Calculated properties

Task: estimate the r²SCAN+rVV10 result for a surface Ti atom (bonded to 8 Si, and to Cl and Si of the adsorbate; level with the adsorbate-free surface's top heavy atom; one of 2 alike) beside intact adsorbed SiCl2 on clean C54 TiSi2(001) surface (at a coverage of 0.64/nm²) (remark: the thin slab distorts; the surface is metastable, as it has a lower form; at best metastable, as a reacted form is lower).
Answer: Ti-Si bond length (min) 2.55 Å, maximum bond distance r_max(Ti–Si) 3.03 Å, Ti–Cl(ads) bond length 2.80 Å and Ti–Si(ads) bond length 2.84 Å